Sc2TaNbN4O2 (Pm) by DFT-PBEsol => directionally averaged hole effective mass (harmonic mean) 1.055 m_0, arithmetic mean of the Voigt and Reuss shear moduli 57.31 GPa, VRH-averaged elastic modulus E 156.5 GPa, VRH Poisson's ratio 0.365, longitudinal sound velocity v<sub>l</sub> (polycrystalline) 6.543 km s⁻¹
monoclinic ordered Cd<sub>2</sub>Sn<sub>0.5</sub>Si<sub>0.5</sub>O<sub>4</sub> (P2/m), P = 4.5 GPa by DFT (r2SCAN) (remark: doubtful) => directionally averaged hole effective mass (harmonic mean) 5.185 m_0